At the GGA-PBEsol level, Co2 Ni1 Pt1 Si4 (Pm) (biaxially strained by +2% in the (010) plane) shows a lattice constant a of 5.274 Å, a lattice constant b of 3.203 Å, a c-axis lattice parameter of 5.906 Å, a mass density of 8.058 g/cm3, a mean NN distance of 2.290 Å and a shortest bond length from Si to its first coordination sphere of 2.234 Å.
In experiments on Al2S3 (P61) at ambient pressure, a = 6.423, c = 17.83 Å (single crystal, X-ray diffraction) and the density is 2.32 g/cm³ (single crystal). According to DFT-LDA, Al2S3 (aluminium sulfide) (P6_1) (P = 2 GPa) has a lattice constant a of 6.336 Å, a c-axis lattice parameter of 16.66 Å, a mass density of 2.583 g/cm3, a mean NN distance of 2.233 Å and an average S-site bond length (3 nearest neighbors) of 2.297 Å.
According to GGA-PBEsol, GeSi9 (R3m) (+1.6% uniaxial strain along [0001]) has a lattice constant a of 3.848 Å, a c-axis lattice parameter of 47.98 Å, a mass density of 2.634 g/cm3, a mean NN distance of 2.365 Å, a shortest bond length from Ge to its first coordination sphere of 2.380 Å and a longest Ge bond length in the first coordination shell of 2.423 Å.
Measurements on CuInTe2 (chalcopyrite, I-42d) find a density of 6.1 g/cm³. At the GGA-PBE level, CuInTe2 (copper indium telluride) (P3m1) shows a lattice constant a of 4.431 Å, a c-axis lattice parameter of 7.358 Å, a mass density of 5.755 g/cm3, a mean NN distance of 2.675 Å and a d_min(Cu–any atom) of 2.604 Å.